| Compound | Space group | System | Functional | Remark | Result |
|---|---|---|---|---|---|
| reduced-density amorphous InGaZnO4 (ρ = 4.75 g cm⁻³) | - | O atom (bonded to 1 Ga and 2 Zn at 1.83 to 2.02 Å), quenched structure 6, no defects | r2SCAN | such values missed their lab check; a learned potential made the glass | C_Q(¹⁷O) 4.66 MHz; quadrupolar asymmetry parameter ηQ 0.48 |
| MgO | Fm-3m | N interstitial | DD-RSH-CAM | a lower state may be missing; a further charge may be stable; the carriers may be the host's own; a charge may not be stable; this method missed its lab check | q_max (stable charge states) 3 e |
| amorphous SiO2 with 2.1 OSiMe3 and 2.1 OH per nm² | - | band of the antisymmetric Si-O stretch of OH bonded to Si (mixed with the motion of the slab's own bonds; one mode per cell), 1.5 nm² cell | PBEsol | such values missed their lab check in r2SCAN+rVV10; one small patch, and a learned potential made the glass | harmonic vibrational frequency 1043 cm⁻¹ |
| reaction RuCl2(g) → RuCl(g) + Cl(g) | - | - | ωB97M-V//ωB97X-D3(BJ) | not checked against measurements | 0 K bond dissociation energy 3.81 eV |
| amorphous In-Ga-Zn oxide (In:Ga:Zn = 1:3:6) | - | H atom (of a hydroxyl; nearest O at 0.990 and 1.81 Å; its O has Zn at 1.92 Å (which has 3 O), Zn at 2.04 Å (5 O)) at an O vacancy holding two H (charge +2; as one H on metal and a hydroxyl; the missing O was bonded to 1 In, 1 Ga and 2 Zn; nearest metals Ga at 1.9 Å, Zn at 2.0 Å, Zn at 2.2 Å, In at 3.1 Å and Ga at 3.5 Å) | LAK on r2SCAN geometries | such values missed their lab check, which had only other elements; a learned potential made the glass | ²H quadrupole coupling constant C_Q 0.222 MHz; quadrupolar asymmetry parameter ηQ 0.09 |
| F at an interstitial site in amorphous In-Zn oxide (In:Zn = 1:1 at. ratio) | - | fluoride site in the -1 state, F–cation distances 2.04 Å (Zn), 2.09 Å (Zn), 2.16 Å (In), EF at the CB edge, w.r.t. ½F2 | HSE06 (relaxed in HSE06) | a learned potential made the glass; not checked against measurements; one site in one model; includes a lasting rearrangement of the glass | charged-state formation energy (q = -1) -2.98 eV |
| MoO* → Mo* + O* on C-precovered Mo(110) (7.1 C/nm²) | - | periodic surface cell of 1.12 square nanometres | RPBE//rev-vdW-DF2 | this method puts whole depositions too far uphill; the surface itself rearranges; the layer rearranges into a higher form than its reference, and a lower one may exist; the layer rearranges into a lower form than its reference; the layer has a lower arrangement that the search missed; the search may have missed a lower arrangement of the layer; may include a further rebuilding of the surface | surface reaction energy ΔE, each adsorbate in its own cell -0.09 eV |
| polar orthorhombic (Pca21) ZrO2 with Al on 3.12% of the cation sites, Gd on 3.12% of the cation sites and compensating vacancies on 1.56% of the O sites | - | stress-free, one quasi-random Zr30AlGdO63 cell, single domain, axis 1 the long one and 3 along the polarization as counted from fluorite | r2SCAN | not checked against measurements | elastic constant C11 308 GPa; elastic constant C22 373 GPa; elastic constant C33 373 GPa; elastic constant C23 126 GPa; elastic constant C13 93 GPa; elastic constant C12 123 GPa |
| monoclinic (P21/c) Hf0.75Zr0.25O2 with La on 12.5% of the cation sites and compensating vacancies on 3.12% of the O sites | - | stress-free, one quasi-random Hf21Zr7La4O62 cell | LDA | not checked against measurements | ε∞ (mean) 4.99 |
| Mo-for-Ti substitution in amorphous Ti38B25N37 | - | sample mean, one value per site | PBEsol on r2SCAN geometries | not checked against measurements; a learned potential made the glass; the electronic state varies in some hops; sites were chosen for an easy hop of the host's atom | ΔE‡ for the hop into a neighboring Ti vacancy 1.95 eV; vacancy-mechanism activation energy referenced to Ti self-diffusion, ΔEm − Eb with Eb positive for attraction 0.89 eV |
| gaseous Pt(PF3)⁻ | - | doublet, anion of: (trifluorophosphine)platinum | ωB97X-D3(BJ) | - | zero-point vibrational energy 0.261 eV; lowest normal-mode frequency (harmonic) 150 cm⁻¹; highest harmonic vibrational frequency 844 cm⁻¹ |
| HfF⁻ formation by electron attachment to gas-phase HfF2 with loss of a neutral fluorine atom | - | - | PBE0-D3(BJ)//ωB97X-D3(BJ) | not checked against measurements; the spin-orbit correction may lower a closed shell slightly too much | minimum energy thermochemically required for the reaction at 0 K 6.36 eV |
| NH* + * → H* + N* on Ru(10-15), with * a surface site | - | - | harmonic transition-state theory on rev-vdW-DF2 | this method missed its lab check on barriers | log10(k1/s⁻¹), forward step, T = 200 °C 3.2; log10(k1/s⁻¹), forward step, T = 300 °C 5.0; log10(k1/s⁻¹), forward step, T = 400 °C 6.2; base-10 logarithm of the per-site reverse rate constant in s⁻¹ at 300 °C and unit coverages 1.8 |
| H atom loss on electron ionization of gaseous MoH2F4 leaving a rearranged MoHF4⁺ cation and 2 free electrons | - | - | r2SCAN-D4//ωB97X-D3(BJ) | not checked against measurements; lacks the spin-orbit correction | minimum energy thermochemically required for the reaction at 0 K 11.30 eV |
| amorphous mixed oxide of indium, gallium and zinc in the atomic proportions 1:1:2 | - | O atom (bonded to 2 In and 2 Zn; 3.53 Å from the defect) at an O vacancy holding one H (charge +1; as H on metal; the missing O was bonded to 2 In and 2 Zn; nearest metals Zn at 1.8 Å, In at 2.1 Å, In at 2.3 Å, Zn at 2.5 Å and In at 3.1 Å) | r2SCAN | such values missed their lab check; a learned potential made the glass | C_Q(¹⁷O) -3.50 MHz; quadrupolar asymmetry parameter ηQ 0.79 |
| the reaction SiCl* → Cl* + Si* on Rh(111) | - | - | r2SCAN+rVV10//rev-vdW-DF2 | not checked against measurements; the slab's lower magnetic state isn't used | surface reaction energy ΔE, each adsorbate in its own cell -0.01 eV |
| abstraction SnCl2(g) + SiH3(g) → SnCl(g) + SiH3Cl(g) | - | - | PW6B95-D3(BJ)//ωB97X-D3(BJ) | - | molar reaction enthalpy ΔrH at T = 298 K -52.0 kJ/mol |
| amorphous mixed oxide of indium, gallium and zinc in the atomic proportions 1:1:4 | - | Zn atom (bonded to 4 O; to 5 O without the defect; 2.35 Å from the defect) at an O vacancy holding one H (charge -1; as H on metal; the missing O was bonded to 1 In, 1 Ga and 1 Zn; nearest metals Ga at 2.0 Å, In at 2.1 Å, Zn at 2.4 Å, In at 3.2 Å and Zn at 3.5 Å) | r2SCAN | such values missed their lab check; a learned potential made the glass; it may ionize in a larger cell; metals trap two of the electrons, and in HSE06 such forms are almost never as stable as charge +1; the sign means little, as η is near 1 | ⁶⁷Zn NQCC (C_Q) 16.2 MHz; quadrupolar asymmetry parameter ηQ 0.98 |
| pristine TiN(100) | - | reaction Mo(cht)(CO)3 → C10H7MoO3* + H* (by C-H scission, on the surface's metal atoms; Mo(cht)(CO)3 = tricarbonyl(cycloheptatriene)molybdenum), 1.16 nm² periodic slab model | optB88-vdW//r2SCAN+rVV10 | not checked against measurements | adsorbed-product state energy with respect to the isolated reactants -0.90 eV |
| otherwise H-covered 4H-SiC(0001) | - | reaction SiH2Cl2(g) → SiH2Cl* + Cl* (dissociative adsorption) at two neighbouring top atoms (bare Si and bare Si), 0.98 nm² simulation cell | transition-state theory on HSE06-D3(BJ)//r2SCAN+rVV10 | r2SCAN+rVV10 missed its lab check on barriers; a spin crossing wasn't calculated; its electronic state is in doubt | common logarithm of the barrier-crossing frequency per free site, in s⁻¹, from the gas at 1 Torr and 1100 °C 3.2; common logarithm of the barrier-crossing frequency per free site, in s⁻¹, from the gas at 1 Torr and 1350 °C 3.1; common logarithm of the barrier-crossing frequency per free site, in s⁻¹, from the gas at 1 Torr and 1600 °C 3.1; log10 of the rate coefficient in s⁻¹ for crossing the barrier out of the adsorbed state at 1100 °C 11.8; log10 of the rate coefficient in s⁻¹ for crossing the barrier out of the adsorbed state at 1350 °C 11.8 |
| a single Mo adatom on Cu(111) with Sb in a quarter of its top layer | - | - | PBEsol | the same calculation in r2SCAN+rVV10 missed its lab check on metal adatoms; functionals disagree on its spin; the added element's arrangement is assumed | energy change on adsorbing an isolated atom on the surface (negative if bound) -3.080 eV |
| gas-phase dissociative electron attachment e⁻ + EtCOOH → C2H5 + HOCO⁻ | - | parent molecule: propionic acid | r2SCAN-D4//ωB97X-D3(BJ) | not checked against measurements | minimum energy thermochemically required for the reaction at 0 K 2.42 eV |
| an α-In2Se3-type monolayer of In2S3 | - | uniform polarization reversal at fixed lattice, starting with the fourfold metal below and sixfold above, s is the path length over all atoms | r2SCAN+rVV10 | not checked against measurements | height of the middle anion above the metals' mean at s = 2.93 Å 0.01 Å; height of the middle anion above the metals' mean at s = 3.41 Å -0.09 Å; height of the middle anion above the metals' mean at s = 3.79 Å -0.17 Å; height of the middle anion above the metals' mean at s = 4.27 Å -0.27 Å; height of the middle anion above the metals' mean at s = 4.64 Å -0.32 Å; height of the middle anion above the metals' mean at s = 5.04 Å -0.36 Å |
| a free-standing (011) film of 8 cation layers cut from polar orthorhombic (Pca21) HfO2 | - | polar axis c, with 3 × (O added as a peroxide) on each face per 37 Å² cell | one-shot HSE06 on r2SCAN+rVV10 orbitals and geometries | this method missed its lab check; the k-mesh can miss a band edge | ionization energy (IE) from the bulk VBM at the face with positive polarization charge 8.60 eV; ionization energy from the bulk VBM at the negative polar surface 9.85 eV |